First-principles data

Si(100)-(2×1), with one H on each dimer atom versus methylated amorphous SiO2 (a model of SiOCH), with 2.8 Si-CH3 and 1.4 OH per nm², initial uptake of Si2Cl6 after the inhibitor (dimethylamino)trimethylsilane (100 Pa; a layer with a one-molecule gap in each cell wherever it stays, which leaves SiOCH with none), precursor at 10 Pa by transition-state theory on r²SCAN+rVV10 (no better than guessing on published processes) (remark: this method missed its lab check on sticking probabilities; first steps on ideal surfaces, not a film's selectivity; one patch of a glass that a learned potential made; the limits are for a further step that takes 1 s or no time; the slab may have a lower form; this approach missed its lab check on selectivity) => lower bound for the base-10 logarithm of the ratio of uptake rates on H-passivated Si versus SiOCH at 250 °C -9.5, lower bound for the base-10 logarithm of the ratio of uptake rates on H-passivated Si versus SiOCH at 400 °C -7.1, lower bound for the base-10 logarithm of the ratio of uptake rates on H-passivated Si versus SiOCH at 550 °C -5.6, upper limit of log10 selectivity (ratio of uptake rates) for H-terminated Si over SiOCH at 250 °C -6.4, upper limit of log10 selectivity (ratio of uptake rates) for H-terminated Si over SiOCH at 400 °C -4.7, upper limit of log10 selectivity (ratio of uptake rates) for H-terminated Si over SiOCH at 550 °C -3.6